HSE06 on r²SCAN+rVV10 geometries run on M-phase (P21/c) Hf0.5Zr0.5O2 (010) film with 6 layers of metal ions and vacuum on both sides, alternating Hf and Zr planes, 3 H2O adsorbed per 27 Å² cell on each surface (remark: not checked against measurements) finished: formation energy relative to monoclinic P21/c bulk and gas-phase H2O at 0 K = -111.0 meV per cation
PBE0-D3(BJ) on r²SCAN+rVV10 geometries run on Ta2O5 in the amorphous state, reaction Ta-O + H2O → Ta-OH + H-O of one molecule with one Ta-O bond, one typical bond, r = 1.81 Å, θ(Ta–O–Ta) = 141°, nearest neighbors of attacked Ta: 5 O, of leaving O: 2 Ta (remark: barely checked against measurements; a learned potential made the glass; probably about 0.2 eV too low, to judge by coupled cluster on molecules; the search is unsure in glasses with a metal; the attacked bond doesn't fully break) finished: saddle-point energy (isolated molecule + pristine glass taken as zero) = 1.11 eV
scalar-relativistic PBE0 run on single gas-phase pair of neutral Ba atoms, lowest-energy state found, zero impact parameter, as a function of c.m. collision energy (remark: not checked against measurements) finished: turning-point distance for a collision energy of 1 eV = 2.705 Å, turning-point distance for a collision energy of 3 eV = 2.410 Å, turning-point distance for a collision energy of 10 eV = 2.075 Å, turning-point distance for a collision energy of 30 eV = 1.749 Å, turning-point distance for a collision energy of 100 eV = 1.380 Å, turning-point distance for a collision energy of 300 eV = 1.043 Å
binary-encounter-Bethe (BEB) theory on Hartree-Fock orbitals with an ωB97M-V threshold run on gaseous ScS, name: scandium monosulfide (remark: not checked against measurements; Hartree-Fock's electronic state may differ from DFT's) finished: total cross section for ionization by electron impact at 50 eV = 9.93 Å², total cross section for ionization by electron impact at 70 eV = 9.56 Å², total cross section for ionization by electron impact at 100 eV = 8.67 Å², total cross section for ionization by electron impact at 200 eV = 6.30 Å², total cross section for ionization by electron impact at 500 eV = 3.49 Å², total cross section for ionization by electron impact at 1000 eV = 2.07 Å²